Simulation summary

PBE+D3(BJ) gives ordered In0.75Ga0.25Se0.5S0.5 (P3m1) a volume of 26.8 Å³ per atom.
DFT-PBEsol gives a KSrCO3F(11-20) slab (P-6m2) (10.5 Å slab) an electron affinity of 1.75 eV.
DFT-PBEsol predicts that ordered YSc0.5In0.5N2 (C2/m) has a mean distance from In to its 6 nearest neighbours of 2.390 Å.
DFT-PBE gives a full-Heusler NbFe2Al(110) slab (6.3 Å slab) (remark: doubtful) a calculated band gap of 0.00 eV.
Experiment gives bulk ZnGeN2 (orthorhombic, Pna21) a band gap of 3.3 eV (direct). DFT-PBEsol predicts that the (100) surface of orthorhombic ZnGeN2 (Pna21) (13.6 Å film) has a calculated smallest direct gap of 1.100 eV.
DFT-PBEsol predicts that an ordered Ta0.5Nb0.5As0.5P0.5(010) slab (Imm2) (8.5 Å slab) has a surface energy of 2.82 J/m².
PW91 gives a Pb3Sn(0001) slab (P63/mmc) (8.5 Å slab) a work function of 3.87 eV.
rVV10 gives germanium-site aluminum (site 1 of 2) in ScGe2SbTe5 (P3m1) (sublattice concentration 1/8) a substitution energy of 0.02 eV.
WC predicts that a neutral vacancy on the mercury sublattice (next to 1 S and 3 Se) in ordered HgS0.5Se0.5 (P3m1) (36-atom host supercell, chemical potentials taken from the elemental phases) (remark: doubtful: it includes the strain energy of another functional's geometry) has a defect formation energy of 2.75 eV.
PET-OMat-S+D3(BJ) (machine-learned potential) predicts that germanium-site indium in ordered CoGe0.25Si0.75 (R3) (sublattice concentration 1/4) has a substitution energy of 1.64 eV.
PBE+D3(BJ) gives sulfur-site phosphorus (site 3 of 4) in ordered W0.5Mo0.5S2 (R3m) (biaxial ε∥ = +1% on (0001), doping level 1/16) a lattice constant a of 3.185 Å, a lattice constant c of 35.16 Å, a mean distance from the doped site to its 3 nearest neighbours of 2.423 Å and a change in volume per atom of -2.033 %.
DFT (LDA) gives a two-dimensional (2D) nanosheet of 1T-CrTe2 (1-layer slab) a work function of 5.45 eV.
DFT (LDA) gives VSnS4 (P2/m) (remark: doubtful: it includes the strain energy of another functional's geometry) an energy of formation of -0.76 eV per atom.
DFT-PBE gives a neutral vacancy on the nitrogen sublattice in B1 ScN (N-rich case, periodic cell with 32 atoms) a defect formation energy of 3.31 eV.
optB88-vdW predicts that carbon-site phosphorus (site 1 of 2) in ordered Si2.5Ge1.5C (Cm) (sublattice concentration 1/6) (remark: doubtful: it includes the strain energy of another functional's geometry) has a substitution energy of -1.79 eV.
PET-MAD-S 1.6 (machine-learned potential) gives Ag2CuSn (P21/m) a bulk modulus of 88 GPa.
hybrid DFT (HSE06) predicts that ordered Cd0.5Hg0.5Te (P-4m2) (remark: doubtful: it includes the strain energy of another functional's geometry) has an energy of mixing from HgTe and CdTe in the F-43m structure of 7.121 meV/atom.
DFT (LDA) gives the (001) surface of Co4Cu (Immm) (12.2 Å film) a surface energy of 3.20 J/m².
DFT-PBEsol gives a (101) thin film of TiH2 (roughly 8 angstroms thick) a density of states within about 0.2 eV of the Fermi level of 0.524 states/eV per atom.
PET-MAD-S 1.6 (machine-learned potential) gives Al3Ga3P2As3Sb (Cm) a volume of 23.0 Å³ per atom.
optB88-vdW predicts that In4HfGeSi2O14 (Cm) (remark: doubtful: it includes the strain energy of another functional's geometry) has an energy of mixing from In2GeSiO7 and In2HfSiO7 in the Cm structure of 9.150 meV/atom.
HSE06@PBE predicts that PbSi5C6 (P31m) has a calculated smallest direct gap of 3.487 eV.
DFT (LDA) gives a VTaC2(110) slab (P4/mmm) (8.6 Å slab) a density of states within about 0.2 eV of the Fermi level of 0.547 states/eV per atom.
DFT-PBEsol predicts that Al5Ga3C2O8 (P1) has an energy of formation of -1.98 eV per atom.
DFT-PBE predicts that VCoSi (F-43m) has a mean electron mass of 0.36 electron masses.
DFT-PBEsol predicts that an AuCuSn2(010) slab (Imm2) (15.7 Å slab) has a density of states within about 0.2 eV of the Fermi level of 0.433 states/eV per atom.
SevenNet-l3i5 (machine-learned potential) predicts that a B1 RbF(001) slab (14.4 Å slab) has a surface energy of 0.16 J/m².
DFT-PBEsol predicts that aluminum-site germanium in AlPO4 (I-4) (sublattice concentration 1/5) has a lattice constant a of 5.033 Å, a lattice constant c of 7.435 Å, a mean distance from the doped site to its 4 nearest neighbours of 1.928 Å and a change in volume per atom of 0.222 %.
BLYP predicts that L10 NiCu has a mean Fermi velocity of 2.767 10⁵ m/s.
DFT (r2SCAN) gives platinum-site gold (next to 4 Mn, 6 Ni and 2 Pt) in MnFePtNi5 (Pmm2) (sublattice concentration 1/4) a density of states within about 0.4 eV of the Fermi level of 0.505 states/eV per atom, a spin polarisation near the Fermi level of -40.98 %, a net spin moment of the cell of 43.02 μB and a largest spin moment on one atom of 3.689 μB.
hybrid DFT (HSE06) predicts that ordered Cd0.75Zn0.25S0.5Se0.5 (Cm) has a calculated smallest direct gap of 2.045 eV.
PET-OMat-S (machine-learned potential) gives the (010) surface of Sc3InAlN5 (Imm2) (4.5 Å film) a surface energy of 0.89 J/m².